First-principles data

MACE-MPA-0 (machine-learned potential) run on tetragonal SnLi2Br4Cl2 (I4/mmm) finished: heat of formation = -1.08 eV/atom
PET-MAD-S 1.6+D3(BJ) (machine-learned potential) run on monoclinic ordered Sc0.5In0.5N (C2/m) finished: heat of formation = -1.13 eV/atom
DFT-LDA run on trigonal ordered MoSe0.5Te1.5 (P3m1) (remark: doubtful: it includes the strain energy of another functional's geometry) finished: heat of formation = -0.34 eV/atom
PBE+D3(BJ) run on rhombohedral LiSbO2 (R-3m) finished: heat of formation = -1.26 eV/atom
PET-OMat-S (machine-learned potential) run on trigonal Fe-Co-Ni-Sn compound Fe3Co4Ni2Sn3 (P-3m1) finished: heat of formation = -0.02 eV/atom
SCAN run on rhombohedral lanthanum yttrium oxide (La3YO6) (R-3) (remark: doubtful: it includes the strain energy of another functional's geometry) finished: heat of formation = -3.85 eV/atom
GGA-PBE run on cubic ordered Hf0.25Zr0.75N (Pm-3m) (remark: doubtful: it includes the strain energy of another functional's geometry) finished: heat of formation = -1.74 eV/atom
GGA-PBEsol run on rhombohedral ordered Hf0.4Zr0.6O2 (R-3m) finished: heat of formation = -3.56 eV/atom